Calculated properties

InGaZnO₄ (amorphous, 6.9 surface OH per nm²), Cl atom (bonded to Si; accepting 2 H bonds from O) of intact adsorbed SiH2Cl2, surface concentration Γ = 0.86 nm⁻² by r2SCAN on r2SCAN+rVV10 geometries (remark: one small patch, and a learned potential made the glass; the surface is metastable, as it has a lower form; at best metastable, as a reacted form is lower) -> Bader charge of Cl (ground state) -0.76 e, Bader charge of Cl (with the core hole, counting its charge) 0.01 e, adsorbate's gain of Bader electrons with the core hole (which overstates the charge transfer) 0.14
Ru(0001) with one hcp-bound O atom per four top-layer Ru atoms (2×2 periodicity), Cl atom (bonded to 3 Ru of the surface) of the adsorbed product of the step TiCl4 → TiCl3* + Cl*, surface concentration Γ = 0.99 nm⁻² by r2SCAN on r2SCAN+rVV10 geometries (remark: the product may have lower forms) -> Bader charge of Cl (ground state) -0.40 e, Bader charge of Cl (with the core hole, counting its charge) 0.01 e, adsorbate's gain of Bader electrons with the core hole (which overstates the charge transfer) 0.64
F-terminated amorphous Al₂O₃ (7.2 F nm⁻²), Cl atom (bonded to Zr; one of 3 alike) of intact adsorbed ZrCl4, surface concentration Γ = 0.90 nm⁻² by r2SCAN on r2SCAN+rVV10 geometries (remark: one small patch, and a learned potential made the glass; the surface is metastable, as it has a lower form; a bond of the surface opens) -> Bader charge of Cl (ground state) -0.55 e, Bader charge of Cl (with the core hole, counting its charge) 0.12 e, adsorbate's gain of Bader electrons with the core hole (which overstates the charge transfer) 0.14, range of the initial-state Cl 2p3/2 shifts over the like atoms (highest less lowest) 0.25 eV
bare W(110) surface, Cl atom (in BCl; bonded to B) of reacted BCl3 (split into BCl (on W) and 2 × Cl (on W)), surface concentration Γ = 0.88 nm⁻² by r2SCAN on r2SCAN+rVV10 geometries (remark: other products may be lower) -> Bader charge of Cl (ground state) -0.72 e, Bader charge of Cl (with the core hole, counting its charge) -0.08 e, adsorbate's gain of Bader electrons with the core hole (which overstates the charge transfer) 0.82